First-principles data

| compound | symmetry | system | functional | remark | surface energy γ [J/m2] |
|---|---|---|---|---|---|
| LaRu2SiAs | I4mm | (100) surface, 8.4 Å film | GGA-PBEsol | - | 1.92 |
| tetragonal barium iridium rhodium silicide (BaIrRhSi2) | I-4m2 | (100) surface plane, 8.2 Å thick | GGA-PBEsol | - | 1.47 |
| (110) tetragonal Cr-Rh compound CrRh surface | P4/mmm | 9.2 Å thick | MACE-MPA-0 (machine-learned potential) | - | 2.29 |
| (100) orthorhombic Pt-Ag compound Pt5Ag surface | Cmmm | 7.9 Å thick | vdW-DF-C09 | doubtful: it includes the strain energy of another functional's geometry | 2.34 |
| (11-20) rhombohedral BaSiF6 surface | R-3m | 14.4 Å thick | rMS-RPBEl | doubtful: it includes the strain energy of another functional's geometry | 0.14 |
| CrBr2 | P42/mnm | (001) surface, 5.6 Å film | GGA-PBEsol | - | 0.45 |
| orthorhombic lead iron tin oxide (PbFe2SnO6) | Pmn21 | (010) surface plane, 11.0 Å thick | HSE | not the ground state; doubtful: it includes the strain energy of another functional's geometry | 0.59 |
| trigonal potassium bismuth sulfide (KBiS2) | P-3m1 | (11-20) surface plane, 8.1 Å thick | optB86b-vdW | doubtful: it includes the strain energy of another functional's geometry | 0.51 |
| ScZr8 | I4/mmm | (001) surface, 6.6 Å film | MACE-MPA-0 (machine-learned potential) | - | 1.31 |
| (010) monoclinic InAl2NAs2 surface | Cm | 5.6 Å thick | GGA-PBEsol | - | 0.73 |
| (001) triclinic InSeO3F surface | P-1 | 13.1 Å thick | SevenNet-l3i5 (machine-learned potential) | - | 0.23 |
| orthorhombic tungsten indium oxide (WInO4) | Cmmm | (010) surface plane, 14.1 Å thick | HSE | doubtful: it includes the strain energy of another functional's geometry | 0.78 |